DFT results

ErSb on GaN(0001); r2SCAN meta-GGA; interface energy: 0.59 J/m²